* a-In-Ga-O (cation ratio In:Ga = 1:5), O atom (bonded to 4 Ga at 1.86 to 2.07 Å), defect-free quenched configuration #6: LAK on r2SCAN geometries (remark: such values missed their lab check; a learned potential made the glass) nuclear quadrupole coupling constant C_Q of ¹⁷O -2.51 MHz